We ran hybrid DFT (HSE06) on the neutral molybdenum vacancy in TaW₂Mo intermetallic in Fm-3m (supercell size: 32 atoms) and found that its DOS within ~0.4 eV of E_F is 0.478 states/eV per atom.